DFT results

According to r2SCAN+SOC, Hf2FeIr (P4/mmm) has an orbital moments (spins along c, Hf) of -0.019 μB, an orbital moments (spins along c, Ir) of 0.033 μB and an orbital moments (spins along [110], Hf) of -0.026 μB.
At the r2SCAN+SOC level, Ni2 S3 (R-3c) shows an orbital moments (spins along c, Ni) of 0.028 μB and an orbital moments (spins along a, Ni) of 0.032 μB.
At the r2SCAN+SOC level, Fe2Ni9Pd (P4/mmm) shows an orbital moments (spins along c, Fe) of 0.051 μB and an orbital moments (spins along a, Fe) of 0.053 μB.
According to r2SCAN+SOC, Mn1 P2 Ru1 Y1 (I-4m2) has an orbital moments (spins along [1 0 0.21], Mn) of 0.023 μB, an orbital moments (spins along [1 0 0.21], Ru) of -0.002 μB, an orbital moments (spins along b, Mn) of 0.030 μB and an orbital moments (spins along b, Ru) of -0.001 μB.
At the r2SCAN+SOC level, ordered MnTe<sub>0.5</sub>Se<sub>1.5</sub> (P-3m1) shows an orbital moments (spins along c, Te) of 0.053 μB, an orbital moments (spins along c, Se) of 0.018 μB, an orbital moments (spins along a, Te) of 0.040 μB and an orbital moments (spins along a, Se) of 0.012 μB.
At the r2SCAN+SOC level, FeGe2 (I4/mcm) shows an orbital moments (spins along c, Fe) of 0.045 μB and an orbital moments (spins along a, Fe) of 0.054 μB.
At the r2SCAN+SOC level, NaV(SO4)2 (C2/m) shows an orbital moments (spins along [0.31 −0.08 1], V) of -0.037 μB and an orbital moments (spins along [−0.01 1 0.05], V) of -0.036 μB.
At the r2SCAN+SOC level, Ge1 Mn1 Se3 (R-3) shows an orbital moments (spins along c, Mn) of 0.012 μB, an orbital moments (spins along c, Se) of 0.007 μB, an orbital moments (spins along a, Mn) of 0.026 μB and an orbital moments (spins along a, Se) of 0.016 μB.